Simulation summary

MgZnS2 (P3m1) (-1.2% biaxial strain in the (0001) plane) was studied in HSE06, where its computed smallest direct gap equals 3.737 eV.